We ran HSE06 on Al4BSb5 (I-4m2, No. 119) and found that its calculated electronic band gap is 0.8 eV.
When C6H11NO2 (Pna21) (at 2 GPa) is calculated with HSE06+D3, the calculated electronic band gap is 6.5 eV.
We ran PBEsol on orthorhombic FeS2 (+2.4% [010] uniaxial strain) and found that its energy relative to the unstrained structure is 9.702 meV per atom and its uniaxial tensile stress (negative in compression) is 9.622 GPa.
When NbCo2Sb (Fm-3m, No. 225) is calculated with LDA, the magnetic moment is 0.0 μB/atom.
We ran PBEsol on Rb2SiF6 (Fm-3m, No. 225) and found that its lowest Γ-point phonon frequency excluding acoustic modes (imaginary reported as negative) is 68.50 cm-1, its ε∞ (isotropic average) is 1.956, its long-wavelength refractive index n∞ averaged over polarisation directions is 1.399 and its optical anisotropy Δn (ne − no) is 0.000. Measurements on it find a refractive index of 1.3534 (at 589 nm).
We ran HSE06@PBE on YAlN2 (C2/m, No. 12) and found that its calculated electronic band gap is 2.1 eV.
We ran B3PW91 on Mg8TiSi3O16 (Pm) and found that its calculated minimum direct energy gap is 6.746 eV.
When CoNiSi4 (Pmmn, No. 59) (biaxially strained by -1.5% in the (100) plane) is calculated with WC, the density of states within about 0.4 eV of the Fermi energy is 0.194 states/eV per atom, the energy relative to the unstrained structure is 6.008 meV per atom and the mean in-plane stress (negative in compression) is -5.324 GPa.
When VZrPtS6 (P3m1, No. 156) (constrained to the HfZrPtS6 lattice) is calculated with N12, the magnetic moment is 0.1 μB/atom.
When TeAsBr (P21/m) is calculated with PET-OMat-S+D3(BJ) (machine-learned potential), the incompressibility is 21 GPa.
When TaRuCu2 (Pmmn) is calculated with SevenNet-l3i5 (machine-learned potential), the polycrystalline shear modulus in the Voigt-Reuss-Hill approximation is 46.83 GPa, the aggregate Young's modulus Y (VRH) is 130.0 GPa, the Voigt-Reuss-Hill Poisson ratio ν_VRH is 0.388, the longitudinal sound velocity vl (polycrystalline) is 4.573 km s⁻¹, the polycrystalline shear wave velocity is 1.955 km s⁻¹ and the Debye temperature from elastic constants is 273.8 K.
When CrPd2Ag (P4/mmm, No. 123) is calculated with r²SCAN, the magnetic moment is 0.9 μB/atom.